Simulation summary

the gas-phase ligand exchange GeH3CH2CH3 + Zn(C2H5)2 → GeH2(CH2CH3)2 + ZnH(C2H5); transition-state theory with Eckart tunneling on ωB97M-V//ωB97X-D3(BJ) (remark: not checked against measurements); log10 of the reaction probability per collision (100 °C, high-pressure limit) -26.1; log10 of the reaction probability per collision (200 °C, high-pressure limit) -22.0; log10 of the reaction probability per collision (300 °C, high-pressure limit) -19.3; log10 of the reaction probability per collision (400 °C, high-pressure limit) -17.4